First-principles data

We ran PET-OMAD-S (machine-learned potential) on a neutral B vacancy in LaB6 [Pm-3m] (28-atom cell, La-rich) and found that its defect formation energy is 2.20 eV.
We ran r²SCAN on the neutral lithium self-interstitial (Li(i)) in LiAsSe2 [C2/m, no. 12] (32-atom cell, from the pure elements) and found that its defect formation energy is -1.26 eV.
We ran PBE+D3(BJ) on a neutral selenium antisite on the tungsten site (Se(W)) (site 2 of 4) in ordered WSe1.25Te0.75 [P3m1, no. 156] (36-atom cell, from the pure elements) and found that its defect formation energy is 3.51 eV.
We ran MACE-MPA-0 (machine-learned potential) on a neutral Al vacancy in CeAl2 [Fd-3m] (24-atom cell, Ce-rich) and found that its defect formation energy is 1.12 eV.
When a neutral sodium-site vacancy (V(Na)) (4-fold site) in Na3BN2 [P21/c, no. 14] (24-atom cell, from the pure elements) is calculated with MACE-MPA-0+D3(BJ) (machine-learned potential), the defect formation energy is 1.34 eV.
When a neutral boron antisite on the arsenic site (B(As)) in zinc-blende BAs (54-atom cell, As-rich) is calculated with GGA-PBE, the defect formation energy is 2.38 eV.
We ran PET-OMat-S (machine-learned potential) on a neutral titanium antisite on the cobalt site (Ti(Co)) (6-fold site) in Co7Ti4Ge6 [Im-3m, no. 229] (34-atom cell, from the pure elements) and found that its defect formation energy is 0.84 eV.
When the neutral indium self-interstitial (In(i)) in In6P3As2Sb [P-4m2, no. 115] (24-atom cell, from the pure elements) is calculated with PET-OMAD-S (machine-learned potential), the defect formation energy is 1.56 eV.